hybrid DFT (HSE06) gives MoK2O4 (space group C2/m) a calculated VBM–CBM gap of 5.87 eV.

hybrid DFT (HSE06) gives Cd2AsBr (space group I-42d) a calculated VBM–CBM gap of 1.37 eV.